First-principles data

| crystal | space group | theory | result |
|---|---|---|---|
| perrhenyl fluoride | P2/c, No. 13 | r2SCAN+rVV10 | formation energy -1.86 eV per atom |
| C$_{10}$H$_{14}$B$_{2}$CdCl$_{4}$N$_{2}$O$_{4}$ | P$\bar{1}$, No. 2 | r2SCAN+rVV10 | electrons per atom (filled shells, N 2p) 3.5; band centre from the valence band top (filled shells, N 2p) -7.18 eV; electrons per atom (filled shells, H 1s) 0.6; band centre from the valence band top (filled shells, H 1s) -6.65 eV; electrons per atom (filled shells, Cd 4d) 10; band centre from the valence band top (filled shells, Cd 4d) -6.30 eV |
| TaCuBi$_{2}$O$_{6}$ | P2$_{1}$/c, No. 14 | r2SCAN shifted to the HSE06 gap | refractive index at long wavelengths 2.40; electronic permittivity 5.78; refractive index at 589 nm 2.53; birefringence at long wavelengths 0.084; birefringence at 589 nm 0.102; Abbe number 14 |
| NaFrTe | P4/nmm, No. 129 | r2SCAN+rVV10 shifted to the HSE06 gap | calculated onset above band gap 0.15 eV; onset of direct absorption at 10 per μm 3.50 eV; direct absorption at 589 nm 0.00 per μm; efficiency of an ideal solar cell 0.5 μm thick by direct absorption 9.3 % |
| Li2Ba2ThSe5 | C2/m | r2SCAN+rVV10 | gap slope with pressure -69.0 meV/GPa; calculated gap slope with log volume 2.52 eV; calculated least direct gap slope with log volume 2.88 eV; hydrostatic bulk modulus 36.6 GPa |
| Zr3Ir2PdZnAl2 | Amm2 | DFT-r2SCAN | states at the Fermi level per eV per atom of its element (Zr 4d) 0.51; states at the Fermi level per eV per atom of its element (Ir 5d) 0.30; states at the Fermi level per eV per atom of its element (Pd 4d) 0.15; states at the Fermi level per eV per atom of its element (Zn 3d) 0.007; states at the Fermi level per eV per atom of its element (Al 3p) 0.37 |
| PdFeTa$_{2}$ | P4/mmm, No. 123 | DFT-r2SCAN | field gradient Vzz (Pd) -2.49 ×10²¹ V/m²; field gradient's asymmetry (Pd) 0.00; quadrupole coupling size (Pd) 39.8 MHz; highest NQR line (Pd) 11.9 MHz |
| Mg8Ir4B | Fd-3m | DFT-r2SCAN | states at Fermi level with spin-orbit coupling 0.38 per eV per atom; cohesive energy with spin-orbit coupling 3.89 eV/atom |